- ThCr2Si2-type BaCu2S2, (103) surface, Cu-terminated, with S beneath, from the bulk band edges: r²SCAN EA 3.15 eV
- ordered Mg0.8Zn0.2O (#12), (31-2) surface, Mg4ZnO5-terminated, with Mg4ZnO5 beneath, from the bulk band edges: r²SCAN EA 0.87 eV